DFT results

Crystal & Symmetry & System & Theory & Average volume per atom [Å^3/atom] \\
\hline
Bi1 Se4 V1 & Cm & - & LDA & 22.7 \\
Al1 Ga1 N2 & P3m1 & -3% biaxial strain in the (0001) plane & PET-MAD-S 1.6 (machine-learned potential) & 10.4 \\